Computed values

RPBE//r2SCAN+rVV10 gives the etch step (*Si)GeHF2 + HCl(g) → *SiH + GeHClF2(g) (HCl breaking the last Ge-Si back bond) on hydrogen-terminated silicon (111) with one Si-H bond per top-layer atom (A_cell = 1.15 nm²) (remark: r2SCAN+rVV10 missed its lab check on barriers) an E_a (from the adsorbed state) of 1.96 eV, a relative TS energy (separated reactants = 0) of 1.93 eV and an E(TS) − E(adsorbed products) of 2.15 eV.